DFT results

ilmenite MgSnO3, (0001)-oriented surface, 4.7 Å film
functional: PBE+D3(BJ)
ionization potential: 5.6 eV

In1 N3 Sc1 Y1 (#156)
functional: r²SCAN
volume per atom: 13 Å^3/atom

Au1 Ga1 Ge1 Se4 (#82), Ge(Se)⁰, 35-atom cell, from the pure elements
functional: PET-OMat-S (machine-learned potential)
formation enthalpy: 1.5 eV

RhAsI (P3m1), sheet, 2 layers
functional: PBE+D3(BJ)
remark: doubtful
thickness between the outermost atoms: 8.285 angstrom